When MnSc2Se4 [Fd-3m, #227] is calculated with DFT (r2SCAN), the compression modulus is 64 GPa.
When Sr3N2 [Ia-3, #206] is calculated with DFT (r2SCAN), the compression modulus is 55 GPa.
When RhPd2 [P-3m1, #164] is calculated with DFT (r2SCAN), the compression modulus is 189 GPa.
We ran DFT (r2SCAN) on Y2AlH2 [I4/mmm] and found that its compression modulus is 74 GPa.